Computed values

With r2SCAN+rVV10//rev-vdW-DF2, we obtain for CHC(CF₃)(O)O* dissociation into CF₃C(O)O* and CH* on Ir(100) (remark: the same calculation in rev-vdW-DF2 missed its lab check) an activation barrier relative to the adsorbed reactant of 0.65 eV.

Calculations on Rh(acac)3* decomposition to Rh(acac)2* and acac* over Rh(100) (acac: acetylacetonate) with rev-vdW-DF2 (remark: this method missed its lab check; DFT didn't follow the whole path) yield an activation barrier relative to the adsorbed reactant of 0.63 eV and a saddle-point energy with respect to the gaseous reactant of -2.22 eV.

Calculations on the reaction Ru(acac)2(CO)2* → Ru(acac)(CO)2* + acac* on Ru(10-15) (acac: acetylacetonate) with rev-vdW-DF2 (remark: this method missed its lab check; the barrier may be far too high, as the path may not begin at the reactant's lowest pose; DFT didn't follow the whole path) yield an activation barrier relative to the adsorbed reactant of 0.28 eV.

With r2SCAN+rVV10//rev-vdW-DF2, we obtain for the reaction MoO2(acac)2* → MoO2(CH3C(O)CHC(CH2)O)(acac)* + H* on Mo(321) precovered with 5.4 CO per nm² (1.67 nm² cell, acac: acetylacetonate) (remark: the same calculation in rev-vdW-DF2 missed its lab check on clean surfaces' barriers; the surface itself rearranges; the layer rearranges into a higher form than its reference, and a lower one may exist) an activation barrier relative to the adsorbed reactant of 1.00 eV and a saddle-point energy with respect to the gaseous reactant of -4.46 eV.

With r2SCAN+rVV10//rev-vdW-DF2, we obtain for the reaction Ru(Me-amd)2(CO)2* → Ru(Me-amd)(CO)2* + Me-amd* on Al/Ru-terminated RuAl(110) (Me-amd: N,N'-dimethylacetamidinate) (remark: the same calculation in rev-vdW-DF2 missed its lab check; the slab's lower magnetic state isn't used) an activation barrier relative to the adsorbed reactant of 0.70 eV and a saddle-point energy with respect to the gaseous reactant of -4.19 eV.

With r2SCAN+rVV10//rev-vdW-DF2, we obtain for scission of surface-bound Co(CO)₂(NO) into surface-bound Co(CO)₂ and NO on the Co/Si termination of CoSi₂(110) (remark: the same calculation in rev-vdW-DF2 missed its lab check) an activation barrier relative to the adsorbed reactant of 0.72 eV.